Computed values

Crystal, Symmetry, Case, Theory, Remark, Result
monoclinic NbWN₂Cl₂, Cm, "2D sheet, 1 ML", PBE+D3(BJ), -, density of states within about 0.2 eV of the Fermi level 0.293 states/eV per atom
hexagonal RuIr, P-6m2, -, LDA, -, density of states within about 0.2 eV of the Fermi level 0.866 states/eV per atom; mean Fermi velocity 5.618 10⁵ m/s
NaHg, -, "(001)-cut slab, ~8 Å thick", LDA, -, density of states within about 0.2 eV of the Fermi level 0.442 states/eV per atom
monoclinic RuCo₅(100) surface, C2/m, film thickness 18.3 Å, r2SCAN, -, density of states within about 0.2 eV of the Fermi level 0.776 states/eV per atom; spin polarisation near the Fermi level -39.69 %; largest spin moment on one atom 1.968 μB
monoclinic Y₂Al₃SnSi(010) surface, Cm, film thickness 4.1 Å, r2SCAN, -, density of states within about 0.2 eV of the Fermi level 0.519 states/eV per atom
scandium antimonide (ScSb), -, "(001)-cut slab, ~12 Å thick", PW91, -, density of states within about 0.2 eV of the Fermi level 0.170 states/eV per atom
tetragonal PrFe₂GaSb(100) surface, I4mm, film thickness 8.2 Å, LDA, doubtful, density of states within about 0.2 eV of the Fermi level 1.199 states/eV per atom
trigonal Ta₂W₂CN₃, P3m1, -, r2SCAN, -, density of states within about 0.2 eV of the Fermi level 0.237 states/eV per atom
orthorhombic PtSn₄(110) surface, Ccce, film thickness 11.2 Å, r2SCAN, -, density of states within about 0.2 eV of the Fermi level 0.378 states/eV per atom
CrB-type calcium monosilicide(001) surface, -, film thickness 5.8 Å, r2SCAN, -, density of states within about 0.2 eV of the Fermi level 1.072 states/eV per atom
hexagonal TiCu(11-20) surface, P-6m2, film thickness 7.9 Å, LDA, -, density of states within about 0.2 eV of the Fermi level 1.171 states/eV per atom
orthorhombic TaW₂, Fmmm, -, rev-vdW-DF2, -, density of states within about 0.2 eV of the Fermi level 0.440 states/eV per atom; mean Fermi velocity 8.045 10⁵ m/s
bcc Fe, Im-3m, "(110) surface, 9.8 Å film", r2SCAN, -, density of states within about 0.2 eV of the Fermi level 0.819 states/eV per atom; spin polarisation near the Fermi level -66.68 %; largest spin moment on one atom 2.816 μB
monoclinic ordered W₀.₄Mo₀.₆(001) surface, C2/m, film thickness 8.1 Å, PBEsol, -, density of states within about 0.2 eV of the Fermi level 0.910 states/eV per atom
zinc-blende NbN, F-43m, -, PBEsol, -, density of states within about 0.2 eV of the Fermi level 0.686 states/eV per atom; mean Fermi velocity 3.827 10⁵ m/s
LaNiBP, P4/nmm, "(100) surface, 6.0 Å film", r2SCAN, -, density of states within about 0.2 eV of the Fermi level 0.529 states/eV per atom